Simulation summary

- GdAg15Al7[BO3(OH)](BO4)7 [P1]: DFT-r2SCAN cell volume per atom 10.9 A^3/atom
- Cu3Ti4TaO12 [P63/mcm]: DFT-r2SCAN cell volume per atom 11.3 A^3/atom